DFT results

Q: What does vdW-DF3-opt1 give for the (010) surface of Sc6Au5Ga (Cmmm) (7.1 Å film) (remark: doubtful)?
A: The electronic DOS in a window of about ±0.2 eV centered on the Fermi energy is 0.919 states/eV per atom.

Task: estimate the HSE06 result for neutral Na on the K site ($\mathrm{Na_{K}}$) (next to 4 As, 3 K, 3 Na and 1 Rb) in Na$_2$K$_3$RbAs$_2$ (P3m1, trigonal) (32-atom supercell, elemental reference states) (remark: doubtful: it includes the strain energy of another functional's geometry).
Answer: formation enthalpy 0.03 eV

Task: estimate the MACE-MPA-0+D3(BJ) (machine-learned potential) result for K3RbCu2Au2Cl4Br8 (P-4m2).
Answer: frequency of the highest optical mode at Γ in the computed cell 361.2 cm⁻¹

Task: estimate the BEEF-vdW result for the Ga$_2$Ni$_4$La$_2$Ca(010) surface (C2/m, monoclinic) (8.3 Å thick).
Answer: work function Φ 3.33 eV

Task: estimate the B1WC result for VNb$_3$S$_{10}$ (Pm, monoclinic).
Answer: computed electronic band gap 1.49 eV

Q: What does r2SCAN give for Sn$_2$Pt$_9$Sb (P4/mmm, tetragonal)?
A: The electronic DOS in a window of about ±0.4 eV centered on the Fermi energy is 0.423 states/eV per atom.

Q: What does HSE06 give for the iron monoaluminide(010) surface (Imma, orthorhombic) (8.0 Å thick) (remark: doubtful: it includes the strain energy of another functional's geometry)?
A: The E$_{surf}$ is 1.66 J/m².

Q: What does PBEsol give for a B substitutional on Si ($\mathrm{B_{Si}}$) in cesium fluorosilicate (Fm$\bar{3}$m, cubic) (1 out of 4)?
A: The energy of substitution is 7.66 eV.

Task: estimate the r2SCAN result for the (100) surface of V3PtN (C2/m) (8.8 Å film).
Answer: electronic DOS in a window of about ±0.2 eV centered on the Fermi energy 0.895 states/eV per atom

Q: What does r2SCAN give for the Cu$_3$Ti(10$\bar{1}$0) surface (P6$_3$/mmc, hexagonal) (9.2 Å thick)?
A: The work function Φ is 4.06 eV.

Q: What does r2SCAN give for the NiCuSrP$_2$(100) surface (I$\bar{4}$m2, tetragonal) (8.0 Å thick)?
A: The ⟨d$_{NN}$⟩ is 2.406 Å, the geometric slab thickness excluding atomic radii is 6.258 Å and the minimum atomic pair distance r$_{min}$ is 2.178 Å.

Q: What does r2SCAN give for a Cu substitutional on Ir ($\mathrm{Cu_{Ir}}$) in NiAs-type IrSb (1 out of 24)?
A: The energy of substitution is 0.23 eV.